DFT results

r2SCAN+U run on orthorhombic MnB2O4 (Ama2, orthorhombic) finished: lead of parallel spins over the best other order = -7 meV per magnetic atom
r2SCAN meta-GGA run on tetragonal Cs(BF4)F2 (I-4m2, tetragonal) finished: formation energy = -2.28 eV per atom
r2SCAN meta-GGA run on triclinic Li2CoF4 (P1, triclinic) (remark: the magnetic order is undecided) finished: largest atomic moment = 2.58 μB, magnetisation = 0.24 T, lead of parallel spins over the best other order = -8 meV per magnetic atom
r2SCAN meta-GGA run on DyMn6Ge6 (P6/mmm) finished: density = 8.15 g/cm³, energy above competing phases = 29 meV/atom, states at Fermi level = 0.25 per eV per atom